DFT results

Task: estimate the optB88-vdW result for V7Mo2 [C2/m] (4 GPa).
Answer: mean atomic volume 13.7 A^3/atom

Q: What does vdW-DF3-opt2 give for NiTi2Ge2 [C2/m]?
A: The N(E) within ~0.2 eV of E_F is 0.690 states/eV per atom.

Q: What does GGA-PBEsol give for HgGe2SnS4 [Cmmm]?
A: The N(E) within ~0.2 eV of E_F is 0.170 states/eV per atom.

Q: What does Stillinger-Weber (force field) give for ordered CdS0.75Se0.25 [Pm] (+4.5% shear deformation between [100] and [001])?
A: The strain energy per atom is 6.003 meV/atom and the shear stress σ_s is 1.646 GPa.